Calculated properties

Formula & Case & Functional & Remark & Surface energy relative to the bulk and H2 molecules [J/m²] \\
\hline
Ge & (111) surface, 9.8 Å thick hydrogen-passivated film & r2SCAN & doubtful: it includes the strain energy of another functional's geometry & 0.312 \\